Calculated properties

At the PBEsol+SOC level, CoAs2O6 (space group P-31m) (remark: not the ground state) shows a net moment of 0.33 μB per atom. According to HSE06, Cr2InGaO6 (space group Pm) has a net moment of 0.60 μB per atom. At the LDA level, Ba2 Bi1 O6 Os1 (space group R-3) (uniaxial [1-100] strain of -1.5%) (remark: not the ground state) shows a net moment of 0.30 μB per atom. According to r2SCAN, Hg1 Mn3 S2 Te2 (space group P3m1) (remark: not the ground state) has a net moment of 1.88 μB per atom.